{"compound": "scission of surface-bound Al(C2H5)2F into surface-bound Al(C2H5)F and C2H5 on the Al/Co termination of CoAl(110)", "method": "RPBE//rev-vdW-DF2", "intrinsic activation energy of the surface step, from the adsorbed reactant [eV]": 0.05, "ETS − E(gas-phase reactant) [eV]": -0.49}
{"compound": "CH2C(O)CHC(C)O(ads) → CHC(O)CHC(C)O(ads) + H(ads) on the Rh(211) surface", "method": "rev-vdW-DF2", "remark": "this method missed its lab check", "intrinsic activation energy of the surface step, from the adsorbed reactant [eV]": 0.86}